Calculated properties

r²SCAN predicts that Nb3PTe3 [P63/m] has an Im ε_inter at ħω = 0.5 eV of 42, an Im ε_inter at ħω = 0.75 eV of 29, an Im ε_inter at ħω = 1 eV of 28, an Im ε_inter at ħω = 1.25 eV of 29, an Im ε_inter at ħω = 1.5 eV of 13 and an Im ε_inter at ħω = 2 eV of 13.

r²SCAN gives HfZr2NbN [P4/mmm] an Im ε_inter at ħω = 0.5 eV of 24, an Im ε_inter at ħω = 0.75 eV of 36, an Im ε_inter at ħω = 1 eV of 36, an Im ε_inter at ħω = 1.25 eV of 40, an Im ε_inter at ħω = 1.5 eV of 32 and an Im ε_inter at ħω = 2 eV of 21.

r²SCAN gives YCuZnAl [F-43m] an Im ε_inter at ħω = 3 eV of 16 and an Im ε_inter at ħω = 5 eV of 8.2.

r²SCAN+rVV10 predicts that In5Sn2Bi4 [P2/m] has an Im ε_inter at ħω = 3 eV of 13 and an Im ε_inter at ħω = 5 eV of 3.2.

r²SCAN gives La2Cu3Zn5 [Ibam] an Im ε_inter at ħω = 0.5 eV of 111, an Im ε_inter at ħω = 0.75 eV of 74, an Im ε_inter at ħω = 1 eV of 45, an Im ε_inter at ħω = 1.25 eV of 35, an Im ε_inter at ħω = 1.5 eV of 26 and an Im ε_inter at ħω = 2 eV of 15.

r²SCAN gives Ni3GeP [Cm] an Im ε_inter at ħω = 0.5 eV of 79, an Im ε_inter at ħω = 0.75 eV of 55, an Im ε_inter at ħω = 1 eV of 39, an Im ε_inter at ħω = 1.25 eV of 32, an Im ε_inter at ħω = 1.5 eV of 24 and an Im ε_inter at ħω = 2 eV of 19.

r²SCAN+rVV10 predicts that BaCuSnSb [Cmcm] has an Im ε_inter at ħω = 3 eV of 10 and an Im ε_inter at ħω = 5 eV of 7.9.

r²SCAN gives Ta3Zn4 [I4/mmm] an Im ε_inter at ħω = 0.5 eV of 64, an Im ε_inter at ħω = 0.75 eV of 36, an Im ε_inter at ħω = 1 eV of 27, an Im ε_inter at ħω = 1.25 eV of 24, an Im ε_inter at ħω = 1.5 eV of 20 and an Im ε_inter at ħω = 2 eV of 18.

r²SCAN predicts that Mg2Cu3Al2 [R-3m] has an Im ε_inter at ħω = 3 eV of 20 and an Im ε_inter at ħω = 5 eV of 3.4.

r²SCAN predicts that Pd3Au3InAl2 [P-62m] has an Im ε_inter at ħω = 0.5 eV of 32, an Im ε_inter at ħω = 0.75 eV of 51, an Im ε_inter at ħω = 1 eV of 43, an Im ε_inter at ħω = 1.25 eV of 25, an Im ε_inter at ħω = 1.5 eV of 23 and an Im ε_inter at ħω = 2 eV of 17.

r²SCAN gives SrAg4Al4 [I4/m] an Im ε_inter at ħω = 0.5 eV of 15, an Im ε_inter at ħω = 0.75 eV of 23, an Im ε_inter at ħω = 1 eV of 35, an Im ε_inter at ħω = 1.25 eV of 44, an Im ε_inter at ħω = 1.5 eV of 39 and an Im ε_inter at ħω = 2 eV of 29.

r²SCAN predicts that Ba2Ni5Zn12 [R-3m] has an Im ε_inter at ħω = 0.5 eV of 94, an Im ε_inter at ħω = 0.75 eV of 52, an Im ε_inter at ħω = 1 eV of 33, an Im ε_inter at ħω = 1.25 eV of 27, an Im ε_inter at ħω = 1.5 eV of 21 and an Im ε_inter at ħω = 2 eV of 19.

r²SCAN predicts that Chevrel-phase YMo6Se8 has an Im ε_inter at ħω = 0.5 eV of 8.2, an Im ε_inter at ħω = 0.75 eV of 3.9, an Im ε_inter at ħω = 1 eV of 2.3, an Im ε_inter at ħω = 1.25 eV of 3.2, an Im ε_inter at ħω = 1.5 eV of 5.2 and an Im ε_inter at ħω = 2 eV of 12.

r²SCAN gives CuAu6Sb [P4/mmm] an Im ε_inter at ħω = 3 eV of 8.9 and an Im ε_inter at ħω = 5 eV of 5.8.

r²SCAN predicts that ErRh2B2C [I4/mmm] has an Im ε_inter at ħω = 0.5 eV of 21, an Im ε_inter at ħω = 0.75 eV of 24, an Im ε_inter at ħω = 1 eV of 27, an Im ε_inter at ħω = 1.25 eV of 23, an Im ε_inter at ħω = 1.5 eV of 20 and an Im ε_inter at ħω = 2 eV of 18.

r²SCAN predicts that Ba2Ir2Zn3Ga [Cm] has an Im ε_inter at ħω = 0.5 eV of 52, an Im ε_inter at ħω = 0.75 eV of 32, an Im ε_inter at ħω = 1 eV of 27, an Im ε_inter at ħω = 1.25 eV of 23, an Im ε_inter at ħω = 1.5 eV of 23 and an Im ε_inter at ħω = 2 eV of 15.